Simulation summary

Within PET-OMat-S (machine-learned potential), WMo2 [P-3m1] (+3.6% biaxial strain in the (0001) plane) is found to have a lowest optical phonon at the zone centre (negative if imaginary) of 152.1 cm⁻¹. Within CHGNet 0.3.0 (machine-learned potential), CdZnHg₂Te₄ [#111] (uniaxially strained by +3% along [001]) is found to have a lowest optical phonon at the zone centre (negative if imaginary) of -26.72 cm⁻¹. Mo₂SSe₂Te [#156] (+2.25% shear deformation between [112̄0] and [0001]) was studied in MACE-MPA-0+D3(BJ) (machine-learned potential), where its lowest optical phonon at the zone centre (negative if imaginary) equals 17.27 cm⁻¹. ordered Sn₀.₅Ge₀.₅ [#166] was studied in DFT (PBE), where its lowest optical phonon at the zone centre (negative if imaginary) equals 41.68 cm⁻¹. wurtzite CdSe [#186] ((112̄0) plane strained biaxially by +1.6%) was studied in PBE+D3(BJ), where its lowest optical phonon at the zone centre (negative if imaginary) equals 29.24 cm⁻¹. Within DFT (PBEsol), δ′-NbN [#194] is found to have a lowest optical phonon at the zone centre (negative if imaginary) of 178.3 cm⁻¹. VRuO₃ [#161] was studied in SevenNet-l3i5 (machine-learned potential) (remark: doubtful: it relaxed to a cell whose proportions differ from the given one's by over 8%), where its lowest optical phonon at the zone centre (negative if imaginary) equals 58.33 cm⁻¹. wurtzite InSb [#186] was studied in PET-OMat-S (machine-learned potential), where its lowest optical phonon at the zone centre (negative if imaginary) equals 30.75 cm⁻¹. Within MACE-MPA-0+D3(BJ) (machine-learned potential), Pb₂CO₂ [#119] is found to have a lowest optical phonon at the zone centre (negative if imaginary) of 28.94 cm⁻¹. YAg₃C [#221] (using the ScAg₃C cell parameters) was studied in DFT (LDA), where its lowest optical phonon at the zone centre (negative if imaginary) equals -68.69 cm⁻¹. Within Stillinger-Weber (force field), CdHgSe2 [P3m1] (-1.5% uniaxial strain along [1-100]) is found to have a lowest optical phonon at the zone centre (negative if imaginary) of 58.49 cm⁻¹. Within PET-MAD-S 1.6 (machine-learned potential), ScInN2 [P4/mmm] is found to have a lowest optical phonon at the zone centre (negative if imaginary) of 169.2 cm⁻¹.